Calculated properties

[PBEsol] tetragonal Cu₂AlBSe₄ [I4̄]: conduction-band effective mass = 0.13 mₑ
[PBEsol+U] tetragonal LuSbO₄ [I4₁/a]: conduction-band effective mass = 0.32 mₑ
[PBEsol] NaLiK2S2 [C2]: conduction-band effective mass = 0.31 mₑ
[r2SCAN-L] BeHgMgSe3 [Imm2]: conduction-band effective mass = 0.16 mₑ
[r²SCAN] tetragonal La₂Zn₂AsSbO₂ [P4mm]: conduction-band effective mass = 0.20 mₑ
[PBEsol] orthorhombic K₂NaLiSSe [Pmm2]: conduction-band effective mass = 0.28 mₑ
[PBEsol] orthorhombic Cu₂SiSe₃ [Cmc2₁]: conduction-band effective mass = 0.08 mₑ
[vdW-DF2] tetragonal ordered MgSe₀.₅Te₀.₅ [P4/mmm]: conduction-band effective mass = 0.23 mₑ